compound & space group & functional & remark & energy of mixing ΔE$_{mix}$ (reference states: LiCa$_4$B$_3$N$_6$ and LiMg$_4$B$_3$N$_6$, both in space group Im$\bar{3}$m) [meV per atom] \\
\hline
Mg$_2$Ca$_2$LiB$_3$N$_6$ & Fmmm & PET-OMat-S (machine-learned potential) & doubtful: the cell and its end members may not have kept one structure & -8.326 \\
LiCaMg3B3N6 & R-3m & DFT (r2SCAN) & doubtful: the cell and its end members may not have kept one structure & -27.75 \\